Calculated properties

HfO2(-111) (monoclinic, hydroxylated, terminal OH 2.3/nm², bridging OH 2.3/nm²), band of the Hf-Cl stretch of Cl bonded to Hf (mixed with the skeletal bend at Hf bonded to three Cl and three O; skeletal bend at Hf bonded to Cl and six O; one mode per cell) at the reacting site before the step O-HfCl3* + H2O → O-HfCl2(OH)* + HCl (earlier: HfCl4 binds at O-H and loses Cl as HCl), 1.3 nm² per periodic cell
functional: r²SCAN+rVV10
mean bond length ⟨r⟩ of the stretching bonds: 2.350 angstrom
Cartesian IFC between the bonded atoms in the bond direction: 12.4 eV/Å²

Q³ α-cristobalite SiO2(101) surface (4.9 SiOH nm⁻²), band of the Si-O stretch of O bonded to Hf and Si (mixed with the Hf-O stretch of O bonded to Hf and Si; one mode per cell) at the reacting site after the step Hf-O-H* + HfCl4 → Hf-O-HfCl3* + HCl (earlier: HfCl4 binds at O-H and loses Cl as HCl, then H2O replaces the grafted group's Cl with OH, releasing HCl (three times)), 1.6 nm² per periodic cell
functional: DFT-PBEsol
remark: the product may have lower forms
mean bond length ⟨r⟩ of the stretching bonds: 1.625 angstrom

clean Si(111)-2×2 with adatoms, band of the Si-Cl stretch of Cl bonded to Si (2 modes per cell) at the reacting site after the step SiH2Cl2(g) → SiH2Cl* + Cl* (at an adatom and the nearest rest atom (bare Si and bare Si)), 1.5 nm² per periodic cell
functional: r²SCAN+rVV10
remark: the product may have lower forms
mean bond length ⟨r⟩ of the stretching bonds: 2.071 angstrom
Cartesian IFC between the bonded atoms in the bond direction: 13.7 eV/Å²
relative contribution of the named vibration to the band: 78 %

β-Si3N4(0001) (NH2: 6.0 nm⁻², NH: 6.0 nm⁻²), band of the symmetric Si-Cl stretch of Cl bonded to Si (mixed with the skeletal bend at Si bonded to C, two Cl and N; one mode per cell) at the reacting site after the step N-H* + Si(nPr)Cl3 → N-Si(nPr)Cl2* + HCl, 1.5 nm² per periodic cell
functional: rev-vdW-DF2
remark: the product may have lower forms
mean bond length ⟨r⟩ of the stretching bonds: 2.090 angstrom